Simulation summary

Be2SSe (P-4m2), +1% biaxial strain in the (100) plane by PET-OMAD-S+D3(BJ) (machine-learned potential) => mean lattice thermal conductivity at 300 K 96.50 W/(m K), lattice thermal conductivity across the c axis at 300 K 109.2 W/(m K), lattice thermal conductivity along the c axis at 300 K 71.14 W/(m K), mean lattice thermal conductivity at 300 K with a single isotope of each element 133.0 W/(m K)